## 3C-SiC (F-43m), Ag on Si's site, 3C polytype, charge +1, spin 1, about C3v symmetry, nucleus: Si with 4 C at 1.88 to 1.89 Å, 1.88 Å from the atom with the most spin, mean of 3 alike
PBEsol on HSE06 geometries results
remark: the isotropic part lacks core polarization
isotropic ²⁹Si hyperfine parameter A_iso: 6.23 MHz
²⁹Si anisotropic hyperfine parameter b (with A∥ = a + 2b): 0.11 MHz

## diamond cubic silicon, S-Pt pair (SSi–PtSi), charge -1, spin 1/2, about Cs symmetry, nucleus: Si with 1 S at 2.20 Å and 3 Si at 2.32 to 2.39 Å, 3.73 Å from the atom with the most spin, mean of 2 alike
DD-PBE0 on HSE06 geometries results
remark: this charge is never the stable one; the isotropic part lacks core polarization
isotropic ²⁹Si hyperfine parameter A_iso: -14.9 MHz
²⁹Si anisotropic hyperfine parameter b (with A∥ = a + 2b): -1.12 MHz